Ca3PbSn2Te6 (C2/m) by SCAN -> volume 32.7 Å³/atom